Calculated properties

A (102) slab of Cu₃AsTe₄ (I4̄2m, #121) was studied in RPBE (remark: on (102), next to Cu and Te), where its RPBE energy barrier for dissociative chemisorption of O₂(g) equals 0.80 eV.
Within RPBE, a (121) slab of ScPtAu₈ (P4/m, #83) (remark: on (121)) is found to have a RPBE energy barrier for dissociative chemisorption of O₂(g) of 0.00 eV.
Within RPBE, the (100) surface of Cu3P (I-43d) (remark: on (100), nearest to Cu) is found to have a RPBE energy barrier for dissociative chemisorption of O₂(g) of 0.01 eV.